Crystal & Space group & Case & Functional & Remark & Ionisation potential of the most stable crystal face from one-shot GW [eV] & Electron affinity from one-shot GW [eV] \\
\hline
Cd7B2F8S6(001) slab & P-4, No. 81 & - & band alignment in G0W0 (on r2SCAN's bands) & the crystal distorts in a learned potential & 10.97 & 8.14 \\
RbLiO & P4/nmm & (001) surface & band alignment in G0W0 (on r2SCAN's bands) & - & 2.65 & -1.48 \\
GaZn3S4Cl(001) slab & I-4, No. 82 & - & band alignment in G0W0 (on r2SCAN's bands) & - & 9.53 & 5.74 \\
triclinic TaBiO4(001) slab & - & - & band alignment in G0W0 (on r2SCAN's bands) & about 0.5 eV more on a face of like energy & 7.13 & 2.73 \\
Ga2AlSe2S2 & P-3m1 & (0001) surface & band alignment in G0W0 (on r2SCAN's bands) & - & 8.44 & 5.58 \\
Li2(NH3)Te & P21/c & (001) surface & band alignment in G0W0 (on r2SCAN's bands) & - & 3.73 & -0.80 \\
LuRbO2(0001) slab & P63/mmc, No. 194 & - & band alignment in G0W0 (on r2SCAN's bands) & - & 2.77 & -3.22 \\
Lu2YO4HSe(0001) slab & R-3m, No. 166 & - & band alignment in G0W0 (on r2SCAN's bands) & - & 3.18 & -0.56 \\